Calculated properties

| Crystal | Symmetry | Case | Theory | Remark | Result | measured |
|---|---|---|---|---|---|---|
| PbSnHfNbO6 | No. 216 | - | MACE-MPA-0 (machine-learned potential) | - | volume 14.0 Å³/atom | - |
| CdCu2O3 | No. 156 | - | DFT (PBEsol) | doubtful | net moment 0.07 μB/atom | - |
| GaAl2InO6 | No. 146 | under +2.25% shear between [1-100] and [0001] | GLLB-SC | doubtful: the differences between the cells may be largely numerical noise or rounding | mean electron mass 0.35 m_e | - |
| α-quartz-type BeF2 | - | ε_biax = +1.5% in the (0001) plane, all other strains zero | MACE-MPA-0+D3(BJ) (machine-learned potential) | - | energy relative to the unstrained cell 1.118 meV/atom; mean in-plane stress, positive in tension 1.006 GPa | - |
| Ca2MgPdCu | No. 44 | - | DFT (PBEsol) | - | density of states within about 0.2 eV of the Fermi level 0.507 states/eV per atom | - |
| Si4C3 | No. 166 | - | DFT (PBEsol) | - | density 3.230 g/cm³; mean distance to the nearest neighbour 1.879 Å; lattice constant a 2.984 Å; lattice constant c 29.68 Å; mean distance from the Si site to its first shell of neighbours 1.959 Å | - |
| GeSi7 | No. 8 | - | DFT (PBEsol) | - | energy of formation 0.02 eV/atom | - |
| Cu6GaSn | No. 25 | - | PET-OMAD-S (machine-learned potential) | - | energy of formation -0.06 eV/atom | - |
| Bi2O3 | P-3m1 | - | DFT-LDA | - | calculated band gap 1.08 eV | Bi2O3 (α, monoclinic, P21/c): band gap = 2.8 eV |
| Li4Fe3CoO8 | No. 166 | -0.5% axial strain in the [0001] direction | DFT (PBE) | - | density of states within about 0.4 eV of the Fermi level 0.552 states/eV per atom; spin polarisation near the Fermi level 0.93 %; largest spin moment on one atom 3.698 μB | - |
| RbAu3S2 | C2/m | -1.5% uniaxial strain along [010] | r2SCAN meta-GGA | - | hole mass (harmonic mean over directions) 0.395 m_e; energy relative to the unstrained cell 3.259 meV/atom; uniaxial stress, positive in tension -2.459 GPa | - |
| Sc2InGaO6 | No. 146 | +1.5% axial strain in the [1-100] direction | r2SCAN meta-GGA | without LO-TO splitting | top optical phonon 644 cm-1 | - |
| GeSi5 | No. 156 | - | HSE06@PBE | - | calculated smallest direct gap 1.994 eV | - |
| CdZnSeTe | P3m1 | -0.5% biaxial strain in the (0001) plane | PET-OMat-S (machine-learned potential) | - | energy relative to the unstrained cell 0.332 meV/atom; mean in-plane stress, positive in tension -0.356 GPa | - |
| LuCu2Tl | No. 225 | - | vdW-DF-cx | - | elastic constant C44 69.19 GPa; Poisson's ratio (Hill average) 0.316; longitudinal speed of sound in a polycrystal 3.709 km/s; transverse speed of sound in a polycrystal 1.926 km/s; elastic Debye temperature 248.2 K | - |
| WMoS2Te2 | No. 156 | - | optB88-vdW | - | volume 22.5 Å³/atom | - |